Computed values

MgCd2I6 [P-31m]
functional: r²SCAN+rVV10
density: 5.27 g/cm³
energy above competing phases: 3 meV/atom
cohesive energy: 2.34 eV/atom

caesium sodium bismuth chloride [#225]
functional: r²SCAN+rVV10
density: 3.78 g/cm³
energy above competing phases: -12 meV/atom
cohesive energy: 3.25 eV/atom